Calculations on a sheet of vulcanite (CuTe) (space group Pmmn) (3 layers) with PBE+D3(BJ) yield a density of states within about 0.2 eV of the Fermi energy of 0.366 states/eV per atom.
Calculations on RhGe (001) (space group Pnma, no. 62) (film thickness 9.7 Å) with PW91 yield a density of states within about 0.2 eV of the Fermi energy of 0.560 states/eV per atom.
With PBE, we obtain for Si₂CGe (space group P3m1, no. 156) a density of states within about 0.2 eV of the Fermi energy of 0.244 states/eV per atom.
With optB88-vdW, we obtain for a 2D sheet of VPtSe₂Te₂ (space group Cm, no. 8) (2L) a density of states within about 0.2 eV of the Fermi energy of 0.521 states/eV per atom, a spin polarization P close to the Fermi level of 51.56 % and a maximum local spin moment of 0.929 μ_B.